Calculated properties

At the r2SCAN+rVV10 level, the etch step (*Si)2(*SiF)SiF + H2O(g) → (*Si)2(*SiF)Si(OH) + HF(g) (H2O replacing F) on fluorine-passivated Si(100)-2×1 surface with one fluorine atom on each dimer atom (cell area 1.18 nm²) shows a change Δp in the outward component of the cell's electric dipole moment from the starting surface to the activated complex of 0.50 e Å, a transition-state Hirshfeld charge of the reacting silicon atom of 0.17 e, a transition-state Hirshfeld charge of the reacting fluorine atom of -0.23 e, a transition-state Hirshfeld charge of the reacting oxygen atom of -0.15 e, a transition-state Hirshfeld charge of the reacting hydrogen atom of 0.14 e and a post-reaction outward dipole of the simulation cell minus that of the pre-reaction surface (any gas-phase product excluded) of 0.24 e Å. Measurements on TaB2 (P6/mmm) find a formation enthalpy of -209.3 kJ/mol (hexagonal). According to r²SCAN, hexagonal TaB₂ (P6/mmm) has a ΔEf of -0.67 eV atom⁻¹. At the RPBE level, orthorhombic TiSi₂ (Fddd) (C54, lattice parameters b < a < c, pure shear stress on (001) in the [110] direction) (remark: not checked against measurements) shows an engineering shear strain γm corresponding to the stress maximum of 23.4 %. At the LDA level, La-substituted polar orthorhombic Hf₀.₅Zr₀.₅O₂ with La on 6.25% of cation sites and 1.56% of the O sites vacant to compensate it (ε_biax = +1%, (111) film, one Hf₁₅Zr₁₅La₂O₆₃ SQS, monodomain, axes: 1 long, 3 along P (P = 0 in fluorite)) (remark: not checked against measurements) shows a C44 of 82 GPa, a C55 of 78 GPa and a C66 of 110 GPa. According to r2SCAN+rVV10, the reaction O-H* + SiMe3(NC4H8) → O-SiMe3* + pyrrolidine (first ligand exchange) on OH-terminated α-cristobalite SiO₂(101), 4.9 single SiOH/nm² (1.63 nm² supercell) has a Si-O bond length of the newly formed bond in the product of 1.66 angstrom. According to rev-vdW-DF2 on r2SCAN+rVV10 geometries, one H2O molecule in amorphous hydrogenated silicon nitride (SiN:H) with 20 atomic percent hydrogen (simulation cell Si₄₄N₆₂H₂₆) (at one supercell's bottleneck, ringed by 9 Si and 9 N atoms and centred 1.4 Å from the nearest atom of the empty host, with a closest H–N contact of 1.49 Å) (remark: not checked against measurements; the glass is a bond-switching model; for the intact gas, which may also react with the glass) has a permeation activation energy EP (maximum along the most favorable pathway through the glass, measured from the free gas) of 1.08 eV and an activation energy for diffusion, from the most stable site to the top of the easiest path through the glass of 1.81 eV. At the RPBE level, copper atom in place of scandium at the Σ5 [001](210) symmetric tilt grain boundary in L12 Al₃Sc (Γ = 1/1.12 atoms/nm²) (remark: not checked against measurements; the solute relaxes over 1 Å off that site) shows a minimum segregation energy over all sites, relative to a substitutional site in bulk Al₃Sc (negative if bound) of -1.01 eV. At the harmonic transition-state theory on r2SCAN+rVV10//rev-vdW-DF2 level, the reaction cyclo[CCHCHCHCH]* → cyclo[CCHCCHCH]* + H* on N-terminated ε-TaN(10-11) (remark: the same calculation in rev-vdW-DF2 missed its lab check on barriers) shows a log10(k1/s⁻¹), forward step, T = 200 °C of -4.7, a log10(k1/s⁻¹), forward step, T = 300 °C of -1.6, a log10(k1/s⁻¹), forward step, T = 400 °C of 0.5 and a log10 kb (s⁻¹ per site, unit coverages) at 300 °C of -0.8.